Task: estimate the r²SCAN+rVV10 result for Nb9O18I10 (P-1).
Answer: magnetic moment per atom 0.00 Bohr magnetons per atom

Q: What does DFT (r2SCAN) give for bismite (Bi2O3)?
A: The magnetic moment per atom is 0.00 Bohr magnetons per atom.

Q: What does DFT (r2SCAN) give for AlSI (P2/c)?
A: The magnetic moment per atom is 0.00 Bohr magnetons per atom.

Q: What does r²SCAN+rVV10 give for Bi2Th3 (I4/mmm)?
A: The magnetic moment per atom is 0.00 Bohr magnetons per atom.

Q: What does hybrid DFT (HSE06) give for NaLiAgSb (F-43m)?
A: The magnetic moment per atom is 0.00 Bohr magnetons per atom.

Task: estimate the r²SCAN+U result for MnLiSi2O6 (Cmce).
Answer: magnetic moment per atom 0.00 Bohr magnetons per atom

Q: What does r²SCAN+rVV10 give for SnCs4Cl6 (R-3c)?
A: The magnetic moment per atom is 0.00 Bohr magnetons per atom.

Q: What does DFT (PBEsol) give for Nb2MnO7 (C2/c)?
A: The magnetic moment per atom is 0.00 Bohr magnetons per atom.

Task: estimate the r²SCAN+rVV10 result for V3NaSe4 (C2/m).
Answer: magnetic moment per atom 0.00 Bohr magnetons per atom

Q: What does DFT (PBE) give for SnIrTi (F-43m)?
A: The magnetic moment per atom is 0.11 Bohr magnetons per atom.

Q: What does r²SCAN+rVV10 give for TlHg3O2F3 (Cmc21)?
A: The magnetic moment per atom is 0.00 Bohr magnetons per atom.

Task: estimate the r²SCAN+rVV10 result for Eu2GeSe4 (P2_1).
Answer: magnetic moment per atom 2.00 Bohr magnetons per atom